First-principles data

Compound	Space group	Case	Theory	Remark	A_iso(¹³⁹La) [MHz]	¹³⁹La dipolar hyperfine term A_dip (A∥ = A_iso + 2A_dip) [MHz]
hexagonal lanthanum oxide	#164	interstitial hydrogen atom, charge 0, spin 1/2, about D3d symmetry, nucleus: La with 7 O at 2.37 to 2.74 Å and 1 H at 2.74 Å, 2.74 Å from the atom with the most spin, mean of 6 alike	r²SCAN on HSE06 geometries	this charge is never the stable one; the isotropic part lacks core polarization	-18.0	0.62